Crystal	Space group	Case	Functional	Result
tetragonal zirconium oxide	-	+2% uniaxial strain along [001]	PBEsol	average transverse strain -0.206 %
ScBa2Cu3O7	Pmmm	at 8 GPa	PBEsol	average volume per atom 12 Å3/atom